Q: What does r2SCAN+rVV10 give for the etch step F2(g) → F (on a further Si and a further Si) + F (on a further Si), with the surface's Si-Si parted (the first reaction of F2 near the Si-O back bond of (*O)2(*SiF)SiF; O inserted in two of its back bonds) on Si(100)-(2×1):F with one F per dimer atom (1.18 nm² surface cell) (remark: not checked against measurements)?
A: The pre-reaction adsorption energy (negative = favorable) is -0.18 eV and the reaction energy from separated reactants to product is -6.02 eV.

Task: estimate the rev-vdW-DF2//r2SCAN+rVV10 result for the reaction Si2H6(g) → SiH3* + SiH3* (dissociative adsorption) at the two atoms of one dimer (bare Si and bare Si) on H-terminated Si$_{0.5}$Ge$_{0.5}$(001)-(2×1) apart from the reaction site, pseudomorphically strained to Si (−2.0%) (2.36 nm² surface cell) (remark: r2SCAN+rVV10 missed its lab check on barriers; a lower path may exist; one random arrangement of the alloy).
Answer: barrier height referenced to the adsorbed state 0.62 eV, transition-state energy relative to the separated reactants 0.22 eV, reverse barrier 2.61 eV and overall energy barrier (largest rise from any state to a later one) 0.62 eV

Task: estimate the r2SCAN + SOC + Boltzmann transport with a constant mean free path result for LiMg2Ga (Fm-3m) (r2SCAN structure) (remark: not checked against measurements).
Answer: three-axis-averaged transverse orbital Δρ/ρ(0) at Bℓ = 100 T nm (ℓ the mean free path) 2.4 %, three-axis-averaged transverse orbital Δρ/ρ(0) at Bℓ = 1000 T nm (ℓ the mean free path) 80 %, orbital contribution to the longitudinal magnetoresistance at Bλ = 100 T nm, averaged over x, y and z 1.3 % and orbital contribution to the longitudinal magnetoresistance at Bλ = 1000 T nm, averaged over x, y and z 31 %

Q: What does HSE06 on r2SCAN geometries give for a Zn atom (neighbours O at 1.97, 2.03, 2.09 and 2.10 Å; H at 1.70 Å; nearest metal Zn at 2.95 Å; 1.7 Å from the defect) at interstitial H (charge 0; as H on metal; nearest metals Zn at 1.7 Å, In at 2.3 Å, Zn at 2.5 Å, Ga at 2.6 Å and Ga at 3.2 Å) in amorphous phase of In-Ga-Zn-O with 1:3:6 cation stoichiometry (remark: a learned potential made the glass; the structure isn't a minimum in HSE06; this form is never the stable one in HSE06)?
A: The s-orbital spin population in the atom's PAW sphere is -0.011 electrons, the p-orbital spin population in the atom's PAW sphere is 0.009 electrons and the d-projected spin population within the atomic PAW sphere is 0.058 electrons.

Task: estimate the LAK on r2SCAN geometries result for an In atom (neighbours O at 2.01, 2.06, 2.23 and 2.25 Å; nearest metal Zn at 3.15 Å; 2.1 Å from the defect) at an O vacancy (charge +1; the missing O was bonded to 3 In and 1 Zn; nearest metals In at 1.9 Å, In at 2.1 Å, In at 2.7 Å, Zn at 2.7 Å and In at 3.6 Å) in amorphous phase of In-Ga-Zn-O with 5:1:3 cation stoichiometry (remark: not checked against measurements; a learned potential made the glass; it may ionize in a larger cell; the isotropic part lacks core polarization; this form is never the stable one in HSE06).
Answer: ¹¹⁵In Fermi contact hyperfine coupling 399 MHz, ¹¹⁵In hyperfine interaction along the principal axis of weakest coupling 361 MHz, A$_{mid}$(¹¹⁵In) (hyperfine principal value of intermediate magnitude) 366 MHz and principal hyperfine parameter A$_{ii}$ of ¹¹⁵In (largest in magnitude) 472 MHz

Q: What does HSE give for substitutional Au on the Zr site in orthorhombic ZrPbO$_{3}$ (remark: spin-orbit coupling matters here, and is left out; less sure for a partly filled d or f shell; the host's gap is unsure)?
A: The ε(+1/−1) − E$_{v}$ is 1.02 eV, the E$_{c}$ − ε(+1/−1) is 2.87 eV, the ε(−1/−3) − E$_{v}$ is 1.22 eV and the E$_{c}$ − ε(−1/−3) is 2.66 eV.

Q: What does r2SCAN+rVV10 give for the reaction HfCp(NMe2)3 → C11H22HfN3* + H* (by C-H scission; HfCp(NMe2)3 = (cyclopentadienyl)tris(dimethylamido)hafnium) at a full inhibitor layer of hexafluoroacetylacetone (enol) (bound by Hhfac → C5HO2F6* + ½ H2; 2.7 per nm²), less one molecule per cell, on bare Cu(111) (1.48 nm² cell) (remark: an unconfirmed saddle; the inhibitors move aside, over an unknown barrier)?
A: The reacting C-H distance at the transition state is 1.70 Å, the reacting H-Cu distance at the transition state is 1.81 Å and the reacting C-Cu distance at the transition state is 2.82 Å.

Task: estimate the HSE06 ΔSCF on r2SCAN+rVV10 geometries result for a Si atom (in C3H7Cl2Si; bonded to C and 2 Cl, and to O of the surface) of reacted Si(nPr)Cl3 (split into C3H7Cl2Si (on O) and Cl (with no bond to the surface)) on a-Al$_{2}$O$_{3}$ with OH coverage of 7.2 nm⁻² (adsorbed at an areal density of 0.90/nm²) (remark: its lab check passed, but had no case like this; one small patch, and a learned potential made the glass; the surface is metastable, as it has a lower form; other products may be lower).
Answer: Si 2p3/2 XPS binding energy referred to the vacuum level of the surface before adsorption and calibrated to a single measured peak 108.10 eV

Q: What does LAK on r2SCAN geometries give for a Zn atom (with a share of the trapped electrons; neighbours O at 1.93 and 1.97 Å; nearest metal Ga at 2.34 Å; 1.66 Å from the defect) at an O vacancy (charge 0; the missing O was bonded to 2 Ga and 3 Zn; nearest metals Zn at 1.7 Å, Ga at 1.7 Å, Ga at 2.3 Å, Zn at 2.4 Å and Zn at 2.5 Å) in InGaZnO$_{4}$ in a low-density amorphous state at 5.53 g/cm³ (remark: such values missed their lab check; a learned potential made the glass)?
A: The zinc-67 quadrupolar coupling C_Q is 48.0 MHz and the electric-field-gradient (EFG) asymmetry η is 0.66.

Q: What does HSE give for N-site W substitutional in a freestanding hexagonal BN sheet (remark: depends on the cell's size; not checked against measurements)?
A: The formation energy when neutral (from bcc W and N2 gas) is 11.36 eV.

Task: estimate the ωB97M-V//ωB97X-D3(BJ) result for the ligand redistribution SiCl(CH$_{3}$)$_{3}$(g) + Al(CH$_{3}$)$_{3}$(g) → Si(CH$_{3}$)$_{4}$(g) + Al(CH$_{3}$)$_{2}$Cl(g) (remark: not checked against measurements).
Answer: ΔH$_{r}$(T = 298 K) -59.6 kJ mol⁻¹, reaction free energy ΔG at 100 °C and 1 bar -55.7 kJ mol⁻¹, reaction free energy ΔG at 200 °C and 1 bar -54.9 kJ mol⁻¹, reaction free energy ΔG at 300 °C and 1 bar -54.2 kJ mol⁻¹ and reaction free energy ΔG at 400 °C and 1 bar -53.5 kJ mol⁻¹

Q: What does scalar-relativistic r2SCAN give for a free pair of neutral selenium and cadmium atoms (lowest-energy electronic state found)?
A: The E(HOMO) at a distance of 0.7 Å is -2.78 eV, the E(HOMO) at a distance of 0.8 Å is -3.77 eV, the E(HOMO) at a distance of 0.9 Å is -6.11 eV, the E(HOMO) at a distance of 1 Å is -6.78 eV, the E(HOMO) at a distance of 1.1 Å is -7.10 eV and the E(HOMO) at a distance of 1.2 Å is -6.91 eV.

Q: What does rev-vdW-DF2 give for an α-In$_{2}$Se$_{3}$ homobilayer (both tetrahedrally coordinated sides at the interface) switching from AcBbA BcCaB to AcBbA CaAbC by interlayer sliding (anion sites in capitals, lowest plane first, at a biaxial strain of -1%) (remark: the same calculation in r2SCAN+rVV10 missed its lab check; a layer's own planes slip at some shifts, so it may keep its form only by symmetry; sensitive to the choice of valence shells)?
A: The width of a shear domain wall in the Frenkel–Kontorova model is 3.57 nm.

Task: estimate the PBEsol on HSE06 geometries result for a nitrogen–silicon divacancy (v$_\text{N}$–v$_\text{Si}$) in sinoite (Si$_{2}$N$_{2}$O) (Q = +1, S = 1, ~C1).
Answer: spin population summed over all N atoms 1.70 electrons, spin population summed over all O atoms 0.23 electrons and spin population summed over all Si atoms 0.07 electrons

Q: What does r2SCAN+rVV10 give for tetragonal (P42/nmc) Hf0.5Zr0.5O2 with Y on 6.25% of the cation sites, Ti on 3.12% of the cation sites and compensating vacancies on 1.56% of the O sites (stress-free, one quasi-random Zr15Hf14Y2TiO63 cell)?
A: The Q$_{Bader}$(Y), mean is 2.27 e, the Q$_{Bader}$(Hf), mean is 2.74 e, the Q$_{Bader}$(Zr), mean is 2.69 e, the Q$_{Bader}$(Ti), mean is 2.32 e and the Q$_{Bader}$(O), mean is -1.36 e.

Task: estimate the r²SCAN result for the fcc Rh Σ11 (113)[1$\bar{1}$0] symmetric tilt GB with Ru at the boundary (on Rh sites, solute coverage 2.78 atoms/nm²) (remark: the solute's site lies off the boundary plane).
Answer: min. Ru-Rh interatomic distance, d$_{min}$ 2.62 Å, Bader-analysis charge state of the ruthenium solute (negative = electrons gained) 0.24 e and dilation normal to the GB plane relative to the clean GB -0.01 Å